Simulation summary

With r2SCAN meta-GGA, we obtain for a neutral Se vacancy in Tl3SeI (P63/mmc) (30-atom cell) an average outward breathing displacement of the defect's nearest neighbours of -0.376 Å and a largest atomic shift in the host crystal of 0.453 Å.
Calculations on the neutral aluminum vacancy (VAl) (8-fold site) in trigonal NiRh₂Al₃ (P-3m1) (supercell of 36 atoms) with r2SCAN meta-GGA yield an average outward breathing displacement of the defect's nearest neighbours of -0.002 Å and a largest atomic shift in the host crystal of 0.038 Å.
With r2SCAN meta-GGA, we obtain for the neutral sulfur vacancy (VS) in rhombohedral La₃SO₃ (R-3) (supercell of 28 atoms) an average outward breathing displacement of the defect's nearest neighbours of -0.012 Å and a largest atomic shift in the host crystal of 0.025 Å.
Calculations on the neutral gallium vacancy (VGa) (next to 3 Ga, 3 Hf and 8 Pd) in trigonal HfPd₃Ga₂ (P-3m1) (supercell of 36 atoms) with r2SCAN meta-GGA yield an average outward breathing displacement of the defect's nearest neighbours of -0.029 Å and a largest atomic shift in the host crystal of 0.278 Å.
With r2SCAN meta-GGA, we obtain for the neutral gold vacancy (VAu) (next to 5 Sb and 1 Sn) in tetragonal Au₃SnSb₂ (I4/mmm) (supercell of 30 atoms) an average outward breathing displacement of the defect's nearest neighbours of 0.208 Å and a largest atomic shift in the host crystal of 0.245 Å.
With r2SCAN meta-GGA, we obtain for the neutral antimony vacancy (VSb) in hexagonal Zr₅Sb₃P (P6₃/mcm) (supercell of 36 atoms) an average outward breathing displacement of the defect's nearest neighbours of -0.030 Å and a largest atomic shift in the host crystal of 0.160 Å.
With r2SCAN meta-GGA, we obtain for the neutral copper vacancy (VCu) (next to 10 Cu and 2 Rh) in rhombohedral RhCu₅ (R32) (supercell of 24 atoms) an average outward breathing displacement of the defect's nearest neighbours of -0.018 Å and a largest atomic shift in the host crystal of 0.042 Å.
With r2SCAN meta-GGA, we obtain for neutral antisite antimony on the magnesium sublattice (SbMg) (site 2 of 2) in rhombohedral Mg₂ScSbO₆ (R3) (supercell of 40 atoms) an average outward breathing displacement of the defect's nearest neighbours of 0.092 Å and a largest atomic shift in the host crystal of 0.243 Å.
Calculations on neutral antisite nickel on the iron sublattice (NiFe) (next to 8 Fe) in tetragonal Fe₅Co₂Ni (I4/mmm) (supercell of 32 atoms) with GGA-PBEsol yield an average outward breathing displacement of the defect's nearest neighbours of 0.008 Å and a largest atomic shift in the host crystal of 0.014 Å.
With r2SCAN meta-GGA, we obtain for the neutral lanthanum vacancy (VLa) (next to 2 P, 1 Sn and 3 Te) in monoclinic La₄SnPTe₂ (P2/m) (supercell of 32 atoms) an average outward breathing displacement of the defect's nearest neighbours of 0.098 Å and a largest atomic shift in the host crystal of 0.235 Å.
Calculations on the neutral chromium vacancy (VCr) (site 2 of 3) in monoclinic TlCr₅S₈ (C2/m) (supercell of 28 atoms) with r2SCAN meta-GGA (remark: not the ground state) yield an average outward breathing displacement of the defect's nearest neighbours of 0.060 Å and a largest atomic shift in the host crystal of 0.644 Å.
With r2SCAN meta-GGA, we obtain for a neutral Mo-on-Ir antisite in MoCr4Ir (F-43m) (24-atom cell) an average outward breathing displacement of the defect's nearest neighbours of 0.010 Å and a largest atomic shift in the host crystal of 0.019 Å.